Computed values

Calculations on substitutional Sb on Si site 2 (2 Ge and 2 Si neighbors) in layer 1 of the a-Ti<sub>0.50</sub>(Si,Ge)0.50/Si<sub>0.5</sub>Ge<sub>0.5</sub> interface (sample 11) with r2SCAN yield an added volume ΔV from the dopant of 10.2 Å³, a residual energy E<sub>res</sub> after removing the dopant of 0.00051 eV and a residual volume change after dopant removal (absolute value) of 0.027 Å³.
With r2SCAN, we obtain for an amorphous Ni<sub>0.50</sub>(Si,Ge)0.50 contact on Si<sub>0.5</sub>Ge<sub>0.5</sub> (sample 4) with As in place of the plane-2 Si atom at site 4 (adjacent to 1 Ni, 2 Ge and 2 Si) an added volume ΔV from the dopant of 3.82 Å³, a residual energy E<sub>res</sub> after removing the dopant of 0.0013 eV and a residual volume change after dopant removal (absolute value) of 0.22 Å³.
With r2SCAN, we obtain for antimony incorporated in the film on the silicon site surrounded by 3 titanium and 2 silicon atoms (site 1) in sample 7 of silicon contacted with amorphous Ti<sub>0.50</sub>Si<sub>0.50</sub> an added volume ΔV from the dopant of 6.85 Å³, a residual energy E<sub>res</sub> after removing the dopant of 0.0015 eV and a residual volume change after dopant removal (absolute value) of 0.038 Å³.
With r2SCAN, we obtain for the S-for-Si substitution in layer 2 of a-Ti<sub>0.50</sub>Si<sub>0.50</sub>/Si interface sample 14 (site 2, NN: 2 Ti + 3 Si) an added volume ΔV from the dopant of 18.5 Å³, a residual energy E<sub>res</sub> after removing the dopant of 0.20 eV and a residual volume change after dopant removal (absolute value) of 15 Å³.
Calculations on the Sn-for-Si substitution in layer 1 of a-Co<sub>0.50</sub>Si<sub>0.50</sub>/Si interface sample 1 (site 2, NN: 3 Co + 4 Si) with r2SCAN yield an added volume ΔV from the dopant of 4.91 Å³, a residual energy E<sub>res</sub> after removing the dopant of 0.00059 eV and a residual volume change after dopant removal (absolute value) of 0.15 Å³.
Calculations on As for Si in plane 4 (site 6, with 4 Si as neighbours) at a contact of amorphous Ti0.50Si0.50 on Si, wide sample 6 with r2SCAN yield an added volume ΔV from the dopant of 1.19 Å³, a residual energy E<sub>res</sub> after removing the dopant of 0.00082 eV and a residual volume change after dopant removal (absolute value) of 0.22 Å³.
Calculations on a-Ti<sub>0.62</sub>(Si,Ge)0.38/Si<sub>0.5</sub>Ge<sub>0.5</sub> contact sample no. 4 with S_Ge at film site no. 6 (7 Ti + 2 Si coordination) with r2SCAN yield an added volume ΔV from the dopant of -2.17 Å³, a residual energy E<sub>res</sub> after removing the dopant of 0.00056 eV and a residual volume change after dopant removal (absolute value) of 0.049 Å³.
Calculations on silicon contacted by amorphous Ti<sub>0.50</sub>Si<sub>0.50</sub> (wide sample 6) with B in place of Si at site 5 of plane 2 (4 neighboring Si atoms) with r2SCAN yield an added volume ΔV from the dopant of -13.4 Å³, a residual energy E<sub>res</sub> after removing the dopant of 0.0012 eV and a residual volume change after dopant removal (absolute value) of 0.046 Å³.
Calculations on the phosphorus impurity replacing the silicon atom at site 3 (surrounded by 4 Ti and 2 Si) in atomic plane 1 of sample 6 of an amorphous Ti<sub>0.50</sub>(Si,Ge)0.50 contact to Si<sub>0.5</sub>Ge<sub>0.5</sub> with r2SCAN yield an added volume ΔV from the dopant of -2.64 Å³, a residual energy E<sub>res</sub> after removing the dopant of 0.00047 eV and a residual volume change after dopant removal (absolute value) of 0.10 Å³.
With r2SCAN, we obtain for Sn substituting for Si in plane 4 (site 1, 4 Si neighbors) at the a-Mo<sub>0.33</sub>Si<sub>0.67</sub>/Si interface, sample 3 an added volume ΔV from the dopant of 6.63 Å³, a residual energy E<sub>res</sub> after removing the dopant of 0.00098 eV and a residual volume change after dopant removal (absolute value) of 0.44 Å³.
Calculations on B substituting for Si in plane 1 (site 1, 4 Si neighbors) at the a-Ni<sub>0.50</sub>Si<sub>0.50</sub>/Si interface, sample 3 with r2SCAN yield an added volume ΔV from the dopant of -16.0 Å³, a residual energy E<sub>res</sub> after removing the dopant of 0.064 eV and a residual volume change after dopant removal (absolute value) of 3.5 Å³.
Calculations on As for Ge in the film (site 3, with 1 Ti and 3 Si as neighbours) at a contact of amorphous Ti0.50(Si,Ge)0.50 on Si0.5Ge0.5, sample 7 with r2SCAN yield an added volume ΔV from the dopant of -0.667 Å³, a residual energy E<sub>res</sub> after removing the dopant of 0.00010 eV and a residual volume change after dopant removal (absolute value) of 0.083 Å³.